According to r²SCAN with spin–orbit coupling, hcp Ca (remark: not checked against measurements) has a Fermi surface area (both spin channels included) of 18.6 Å⁻², an average carrier speed at the Fermi level of 5.13 ×10⁵ m/s and a N(EF) of 1.20 states/(eV atom). At the r²SCAN+rVV10 level, a surface Al atom (bonded to 6 Ni and 2 Al, and to O of the adsorbate; 0.2 Å above the adsorbate-free surface's top heavy atom) beside intact adsorbed MeOH on clean (110) surface of NiAl (areal coverage of 1.08 per square nanometer) shows a minimum Al–Ni bond length of 2.49 Å, a length of the longest aluminum–nickel bond of 2.66 Å, a smallest bonded Al–Al distance of 2.87 Å, a longest Al-Al bond distance of 2.88 Å and a length of the Al-O bond to the adsorbed species of 2.00 Å.